Calculated properties

Crystal  Symmetry  Case  Theory  Remark  Result
ordered In0.5Ga0.5S  P-6m2  -  PBE0  -  theoretical largest gap near EF 2.581 eV; theoretical occupied-unoccupied gap 2.581 eV
Ca1 Mn4 Se8 Zn1  F-43m  -  PW91  not the ground state  near-Fermi-level density of states (DOS, window half-width ≈ 0.4 eV) 0.526 states/eV per atom; spin polarisation near the Fermi level 55.76 %; maximum site-projected spin moment 3.658 Bohr magnetons
Pd1 Pt3 Si2  C222  -  DFT-LDA  doubtful: it includes the strain energy of another functional's geometry  formation energy -0.69 eV/atom
Pb3 S1 Se2  Immm  (0 0 1) face, 19.2 Å film  r²SCAN  -  surface energy per unit area 0.40 J m⁻²
Ag2 Ba1 Sb4 Zr1  P4mm  Zr-site Hf (Hf_Zr), 1 in 4  PET-MAD-S 1.6 (machine-learned potential)  -  ΔE_sub 0.64 eV
Bi1 Sb1 Se1 Te2  -  Bi-site Mg (Mg_Bi) in a sheet, 1 in 4  GGA-PBEsol  doubtful  workfunction 5.24 eV
β-Mg2Si  -  (1 1 0) face, 8.9 Å film  RPBE  -  ionization energy 3.76 eV
Ca2 In1 N1  P2_1/m  -  GGA-PBE  -  a-axis length 3.502 Å; cell length b 5.012 Å; length of lattice vector c 10.36 Å